Simulation summary

- amorphous HfO2 with 6.7 OH per nm², tetrakis(dimethylamido)hafnium adsorbed on a full inhibitor layer of dichlorodimethylsilane (bound by SiMe2Cl2 + H* → SiC2H6Cl* + HCl; 3.3 per nm²), 1.19 nm² cell: transition-state theory on HSE06-D3(BJ)//r2SCAN+rVV10 (remark: not checked against measurements; one patch of a glass that a learned potential made; with estimated vibrations) Arrhenius activation energy of molecular desorption at 250 °C 0.67 eV, log10 of the rate constant for non-dissociative desorption in s⁻¹ at 150 °C 11.1, log10 of the rate constant for non-dissociative desorption in s⁻¹ at 250 °C 12.6
- bare TiN(100) surface, H2O adsorbed on a full inhibitor layer of trimethoxy(propyl)silane (bound by Si(nPr)(OMe)3 → SiC5H13O2* + CH3O*; 1.7 per nm²), 1.78 nm² cell: transition-state theory on optB88-vdW//r2SCAN+rVV10 (remark: r2SCAN+rVV10 missed its lab check on layers' densities and losses) Arrhenius activation energy of molecular desorption at 250 °C 0.47 eV, log10 of the rate constant for non-dissociative desorption in s⁻¹ at 150 °C 11.2, log10 of the rate constant for non-dissociative desorption in s⁻¹ at 250 °C 12.3, log10 of the rate constant for non-dissociative desorption in s⁻¹ at 350 °C 13.0